Pnnm RuP2(101) on Pnnm CaCl2(010) by r²SCAN+rVV10 -> separation work 0.48 J/m2, smallest cross-interface atomic separation 2.52 Å, interfacial dipole energy -0.68 eV
In0.3125Al0.6875As0.0625P0.9375/GaAs on GaAs(001) by HSE06+SOC -> conduction band step from In0.3125Al0.6875As0.0625P0.9375 to GaAs -0.004 eV, valence band step from GaAs to In0.3125Al0.6875As0.0625P0.9375 -0.767 eV, calculated bandgap of In0.3125Al0.6875As0.0625P0.9375 2.074 eV, calculated bandgap of GaAs 1.304 eV
1L-SnS/1L-In2Se3-oct by r²SCAN+rVV10 with HSE06 band edges (remark: unreliable, as it has next to no gap; this method failed a lab check: barrier for holes) -> valence band step from SnS to In2Se3-oct -1.072 eV
interface of Pb0.5Sr0.5HfO3 with Y0.5Bi0.5Sc0.25In0.75O3 on Pb0.5Sr0.5HfO3(001) by a dielectric-dependent hybrid+SOC -> valence band step from Y0.5Bi0.5Sc0.25In0.75O3 to Pb0.5Sr0.5HfO3 0.048 eV, calculated bandgap of Pb0.5Sr0.5HfO3 4.271 eV, calculated bandgap of Y0.5Bi0.5Sc0.25In0.75O3 4.090 eV
TiSi2 (021) [Cmcm] contact on Si (110) [Fd-3m] by r²SCAN+rVV10 with HSE06 band edges (remark: this method failed a lab check: a barrier's change between two metals on one substrate) -> n-SBH 0.41 eV, p-SBH 0.71 eV; vs observed: TiSi2 on Si: Schottky barrier for electrons = 0.6 eV (n-type, recrystallized film, current-voltage), Schottky barrier for holes = 0.49 eV (p-type)
Fd-3m Ge(110) on P-4m2 AlInP2(112) [zincblende (110)], fit 2 by r²SCAN+rVV10 with HSE06 band edges (remark: not checked against measurements) -> valence band step from AlInP2 to Ge 1.30 eV, conduction band step from AlInP2 to Ge -0.21 eV
film of MoSi on a-Al2O3 by r²SCAN with HSE06 band edges (remark: a learned potential made the glass; doubtful) -> p-SBH 3.98 eV
a-SiO2/mostly crystalline HfO2 interface with a layer of Th oxide at a coverage of 3.6×10¹⁴ cations/cm² by r2SCAN (remark: a learned potential made the glass; this method failed its lab check) -> change in threshold voltage -0.391 V, extra thickness 1.609 Å, energy per cation relative to the crystalline oxide 0.662 eV
P21/m TiS3(10-1) on R-3m CuRhO2(10-14) by r²SCAN+rVV10 with HSE06 band edges -> valence band step from CuRhO2 to TiS3 0.69 eV, conduction band step from CuRhO2 to TiS3 -0.51 eV
PdTe/AlN (0001) interface by r2SCAN -> interface energy 1.87 J/m2
Fe (110)/Sr-terminated orthorhombic perovskite-type SrSnO3 (010) stack by r²SCAN+rVV10 -> interfacial distance 2.47 Å
PdZn/AlGaAs2 (001) interface by r2SCAN -> interface energy 0.92 J/m2
ZrTe2 (0001) [P-3m1] contact on Bi2O2S (021) [Pnnm] by r²SCAN+rVV10 with HSE06 band edges (remark: this method failed a lab check: a barrier's change between two metals on one substrate) -> p-SBH 0.49 eV
Si (111) [Fd-3m]/ScAl3N4 (010) [Cm] [wurtzite (11-20)] heterojunction by r²SCAN+rVV10 with HSE06 band edges -> valence band step from ScAl3N4 to Si 2.71 eV, conduction band step from ScAl3N4 to Si -1.22 eV
film of largely disordered OsZr on a-ZrO2 by r2SCAN (remark: a learned potential made the glass; this method failed its lab check) -> effective work function (EWF) 3.758 eV
Ni4B3/diamond (100) interface by r2SCAN -> interface energy 3.82 J/m2